Simulation summary

Task: estimate the SCAN result for RhSiS [P21/c].
Answer: ΔE_f -0.66 eV/atom

Q: What does BEEF-vdW give for La2Sc4Bi2S [Cm, No. 8] (remark: doubtful: it includes the strain energy of another functional's geometry)?
A: The ΔE_f is -0.69 eV/atom.